DFT results

When Pd₈Au₃ in C2/m is calculated with r2SCAN, the magnetization M is 0.2 μ_B/atom.
We ran r2SCAN on LaMn₃Ge₂ in P6₃/mmc and found that its magnetization M is 0.5 μ_B/atom.
When La5U2S12 in C2/m is calculated with r²SCAN+rVV10, the magnetization M is 0.0 μ_B/atom.
When CoRuAl₂ in P4/mmm is calculated with r2SCAN, the magnetization M is 0.0 μ_B/atom.
We ran r2SCAN on La₂Mn₂C₂N in C2/m and found that its magnetization M is 0.0 μ_B/atom.
When Tl₃Np₃ZrS₈ in R3̄m is calculated with r²SCAN+rVV10, the magnetization M is 0.8 μ_B/atom.
We ran r2SCAN on V2Ni4Pt3 in C2/m and found that its magnetization M is 0.0 μ_B/atom.
We ran r2SCAN on KCoCrSe3 in P21/m and found that its magnetization M is 0.0 μ_B/atom.
We ran r²SCAN+rVV10 on Os2NBr8 in C2/m and found that its magnetization M is 0.0 μ_B/atom.
When Y₅Bi₃ in Pnma is calculated with r²SCAN+rVV10, the magnetization M is 0.0 μ_B/atom.
When BaZnAm₂O₅ in I4/mcm is calculated with r2SCAN, the magnetization M is 1.3 μ_B/atom.
We ran r2SCAN on MnCu₆Sn in Amm2 and found that its magnetization M is 0.0 μ_B/atom.
When V4AuGaN2 in P-6m2 is calculated with r2SCAN, the magnetization M is 0.0 μ_B/atom.
When La₂Fe₂O₅S₂ in C2/m is calculated with r2SCAN, the magnetization M is 0.0 μ_B/atom.
When TiCoIn₅ in P4/mmm is calculated with r2SCAN, the magnetization M is 0.0 μ_B/atom.
When Ir₂FeAl in P4/mmm is calculated with r2SCAN, the magnetization M is 1.1 μ_B/atom.